Simulation summary

According to r²SCAN+U, of the electrons alone, at long wavelengths, brannerite-type MgV2O6 [C2/m] has an optical anisotropy Δn of 0.370 and an index of refraction of 2.164. At the HSE06, of the electrons alone, at long wavelengths level, NbTaScCaO3N3 [R3] shows an optical anisotropy Δn of 0.279 and an index of refraction of 2.538.